Calculated properties

Within TM, a neutral Sn-on-Ag antisite defect in tetragonal SnIn<sub>2</sub>AgAu<sub>2</sub> in #115 (cell size N<sub>atoms</sub> = 24) (remark: doubtful) is found to have a density of states within about 0.4 eV of the Fermi level of 0.331 states/eV per atom.

Mn-site Co in cubic AlRuMnTi in #216 (1-in-8 replacement) was studied in GGA-PBEsol, where its density of states within about 0.4 eV of the Fermi level equals 0.739 states/eV per atom, its spin polarisation near the Fermi level equals -73.63 % and its largest spin moment on one atom equals 2.312 μB.

Within LAK, a neutral Se vacancy (site 4 of 5) in NbW3S3Se5 in Pm (24-atom cell) (remark: doubtful: the average over energy may be far from the value at the Fermi level itself, and can even change the other way) is found to have a density of states within about 0.4 eV of the Fermi level of 0.168 states/eV per atom.

Ga-site Si (next to 6 Ga, 3 Rh, 4 Ru and 1 Sc) in rhombohedral Ga<sub>4</sub>RhRu<sub>2</sub>Sc in #166 (1-in-16 replacement) was studied in GGA-PBEsol, where its density of states within about 0.4 eV of the Fermi level equals 0.335 states/eV per atom.

Within CHGNet 0.3.0 (machine-learned potential), a monoclinic VNiO<sub>4</sub>(001) slab in #12 (12.0 Å thick layer) is found to have a surface energy of 0.24 J/m².

Within HSE06, a trigonal TlPbCsBr<sub>6</sub>(11-20) slab in #149 (11.3 Å thick layer) is found to have a surface energy of 0.07 J/m².

tetragonal HfY<sub>2</sub>N<sub>3</sub> in #139 was studied in GGA-PBEsol, where its calculated band gap equals 0.00 eV.

Within r²SCAN, a neutral Fe-on-Sn antisite defect in hexagonal SnFe<sub>3</sub>Hf<sub>2</sub> in #194 (36-site supercell, all Δμ = 0 relative to the elemental phases) is found to have a formation energy of 0.08 eV.

Within HSE06, triclinic ordered Hf<sub>3</sub>Te<sub>0.75</sub>S<sub>0.25</sub> in #1 is found to have a formation energy of -0.49 eV per atom.

Within GGA-PBEsol, neutral H at an interstitial site in orthorhombic ordered Mg<sub>0.5</sub>Zn<sub>0.5</sub>O in #26 (32-site supercell, all Δμ = 0 relative to the elemental phases) is found to have a formation energy of 1.45 eV.

Sb-site Sn in orthorhombic Rh<sub>5</sub>Sr<sub>2</sub>Sb<sub>4</sub> in #69 (1-in-12 replacement) was studied in GGA-PBEsol, where its density of states within about 0.4 eV of the Fermi level equals 0.532 states/eV per atom.

Within HSE06, cubic Ca<sub>8</sub>PN<sub>4</sub> in #216 is found to have a density of states within about 0.4 eV of the Fermi level of 0.192 states/eV per atom.